Computed values

According to DFT-PBEsol, Si₂GeN₄ in P2₁/m has a formation energy of -0.90 eV/atom.

According to DFT-PBEsol, YRh₂As₂ in P4/nmm has a formation energy of -0.91 eV/atom.

At the DFT-PBEsol level, MgZn₂CdO₄ in Pmmm shows a formation energy of -1.61 eV/atom.

In the lab, Ag3Sn (ε, Pmmn) shows a formation enthalpy of -16.7 kJ/mol (298 K, nominal composition Ag0.744Sn0.256, tin solution calorimetry). According to DFT-PBEsol, Ag₃Sn in P6₃/mmc has a formation energy of -0.04 eV/atom.